According to r2SCAN+rVV10, Cs3I8KMg2 (space group #164) has a Mg–I nearest-neighbor distance of 2.65 angstrom, a K–I nearest-neighbor distance of 3.30 angstrom and a Cs–I nearest-neighbor distance of 3.66 angstrom.